* (101)-oriented TlInTeO6 surface (P-421m): r²SCAN+rVV10 surface energy γ 1.33 J/m²
* (11-23)-oriented Ca3LaSb3 surface (R-3): r²SCAN+rVV10 surface energy γ 0.64 J/m²
* PbSb2O6 (P-31m), (0001) surface: r2SCAN meta-GGA surface energy γ 0.42 J/m²
* (112)-oriented BaLaNiPaO6 surface (Pc): r²SCAN+U surface energy γ 1.02 J/m²
* (10-13)-oriented SrBe3O4 surface (P6322): r2SCAN meta-GGA surface energy γ 1.38 J/m²
* (10-13)-oriented Sc4AlZrN4 surface (P63/mmc): r²SCAN+rVV10 surface energy γ 2.25 J/m²
* (10-10)-oriented La3Y2Ge3 surface (P63/mcm): r2SCAN meta-GGA surface energy γ 0.91 J/m²
* (101)-oriented TbRu2P surface (Pnma): r2SCAN meta-GGA surface energy γ 1.57 J/m²